With optPBE-vdW, we obtain for a neutral vacancy on the Ge sublattice (3-fold site) in Ge₂Si₅C₅ in P3m1 (48-atom supercell) a density of states N(E) averaged over approximately EF ± 0.4 eV of 0.192 states/eV per atom.
Calculations on the (1 1 0) surface of Mg-Sc-Au compound MgScAu₂ in Fm3̄m (d_slab = 9.3 Å) with r2SCAN meta-GGA yield a workfunction of 3.75 eV.
With r2SCAN meta-GGA, we obtain for the (1 1 0) surface of Zr-Nb-Mn compound ZrNbMn₂ in Fm3̄m (d_slab = 4.4 Å) a workfunction of 3.93 eV.
With r2SCAN meta-GGA, we obtain for Sc5CoGa4 in P4/mmm a V/N of 18.1 A^3/atom.
Calculations on a neutral vacancy on the Ge sublattice (next to 2 Ge, 2 Ir and 4 Ni) in IrNiGe₂ (iridium nickel germanide) in Pmc2₁ (32-atom supercell) with rev-vdW-DF2 yield a density of states N(E) averaged over approximately EF ± 0.4 eV of 0.433 states/eV per atom.
Calculations on the (100) surface of Cs2PtHgBr6 in I4/mmm (15.6 Å film) with r2SCAN meta-GGA yield a mean NN distance of 2.732 Å, a slab thickness between the outermost nuclei of 15.10 Å and a shortest interatomic distance of 2.445 Å.
Calculations on a neutral vacancy on the Au sublattice (14-fold site) in CaAu₆Ge₂ (calcium gold germanide) in P4/mmm (vs. pure elements, 36 atoms/cell) with SevenNet-l3i5 (machine-learned potential) yield a formation enthalpy of 0.40 eV.
Calculations on a neutral vacancy on the O sublattice in CsGeO₆I in P312 (vs. pure elements, 27 atoms/cell) with r2SCAN+rVV10 (remark: doubtful: it includes the strain energy of another functional's geometry) yield a formation enthalpy of 1.74 eV.
With r2SCAN meta-GGA, we obtain for the (110) surface of Sc5Co4Pd in P4/mmm (8.7 Å film) a density of states N(E) averaged over approximately EF ± 0.2 eV of 0.843 states/eV per atom.
With HSE06 hybrid DFT, we obtain for Sr₂VInAl₂S₈ in P4̄2m a ΔEf of -1.49 eV per atom.
Calculations on an atomically thin sheet of W₄SnS₁₀ (tungsten tin sulfide) in Cm (1L) with HISS yield a calculated bandgap of 0.26 eV.
With HSE06 hybrid DFT, we obtain for YbRu₂Si₂ (ytterbium ruthenium silicide) in I4/mmm a density of states N(E) averaged over approximately EF ± 0.4 eV of 0.460 states/eV per atom.